Simulation summary

Crystal & Symmetry & System & Method & Remark & Result \\
\hline
AuAg2Bi2 & Cmce & - & PBEsol & - & near-Fermi-level density of states (DOS, window half-width ≈ 0.2 eV) 0.417 states/eV per atom \\
Al2 Cu1 Pt1 Ru2 & P4/mmm & - & r2SCAN & doubtful: the average over energy may be far from the value at the Fermi level itself, and can even change the other way & near-Fermi-level density of states (DOS, window half-width ≈ 0.2 eV) 0.884 states/eV per atom \\
niobium disilicide & P6_222 & cell parameters taken from MoSi2 & revPBE & - & near-Fermi-level density of states (DOS, window half-width ≈ 0.2 eV) 0.401 states/eV per atom \\
N2 Ta1 Zr1 & P4/mmm & - & PBEsol & - & near-Fermi-level density of states (DOS, window half-width ≈ 0.2 eV) 0.392 states/eV per atom \\
Cr2WMoN4 & Cm & -1.2% biaxial strain in the (100) plane & RPBE & - & near-Fermi-level density of states (DOS, window half-width ≈ 0.2 eV) 0.645 states/eV per atom \\
As1 Ba1 Ni1 O6 Sr1 & F-43m & - & r2SCAN & doubtful & near-Fermi-level density of states (DOS, window half-width ≈ 0.2 eV) 0.159 states/eV per atom \\
Ge1 Si1 W1 & Cm & - & LDA & - & near-Fermi-level density of states (DOS, window half-width ≈ 0.2 eV) 0.160 states/eV per atom \\
Ni2 Pd1 Si4 Ti1 & Pm & +5.4% shear deformation between [001] and [010] & PBEsol & - & near-Fermi-level density of states (DOS, window half-width ≈ 0.2 eV) 0.567 states/eV per atom; strain-induced change in total energy 5.541 meV per atom; shear stress σs 2.206 GPa \\